We ran PBEsol on HSE06 geometries on a zirconium–vacancy defect pair (Zr<sub>Si</sub>–V<sub>O</sub>) in α-quartz SiO<sub>2</sub> [P3<sub>2</sub>21] (charge -1, spin 1/2, about C1 symmetry, nucleus: O with 1 Si at 1.58 Å and 1 Zr at 2.01 Å, 2.01 Å from the atom with the most spin) and found that its isotropic ¹⁷O hyperfine coupling a is -0.89 MHz, its axial ¹⁷O hyperfine coupling b (A∥ = a + 2b) is -4.72 MHz, its quadrupole coupling eQVzz/h of ¹⁷O is -2.24 MHz and its net spin on the atom (in its Voronoi cell) is 0.050 electrons.
We ran HSE06 hybrid DFT on a cobalt-for-hafnium substitution (Co<sub>Hf</sub>) in monoclinic HfO<sub>2</sub> [P2<sub>1</sub>/c] (charge -2, spin 3/2, about C1 symmetry, nucleus: O with 3 Hf at 2.09 to 2.20 Å and 1 Co at 2.27 Å, 2.27 Å from the atom with the most spin) and found that its isotropic ¹⁷O hyperfine coupling a is -8.47 MHz, its axial ¹⁷O hyperfine coupling b (A∥ = a + 2b) is -2.30 MHz, its quadrupole coupling eQVzz/h of ¹⁷O is 0.34 MHz, its field-gradient asymmetry η is 0.60, its net spin on the atom (in its Voronoi cell) is 0.028 electrons and its net s spin on the atom (in its PAW sphere) is 0.003 electrons.
We ran HSE06 hybrid DFT on the aluminum self-interstitial (Al<sub>i</sub>) in corundum (Al<sub>2</sub>O<sub>3</sub>) (charge -2, spin 1/2, about C3 symmetry, nucleus: O with 4 Al at 1.82 to 2.00 Å, 3.67 Å from the atom with the most spin, mean of 3 alike) (remark: the state is in doubt) and found that its isotropic ¹⁷O hyperfine coupling a is -1.68 MHz, its axial ¹⁷O hyperfine coupling b (A∥ = a + 2b) is -0.28 MHz, its quadrupole coupling eQVzz/h of ¹⁷O is 2.22 MHz, its field-gradient asymmetry η is 0.28, its net spin on the atom (in its Voronoi cell) is 0.002 electrons and its net p spin on the atom (in its PAW sphere) is 0.001 electrons.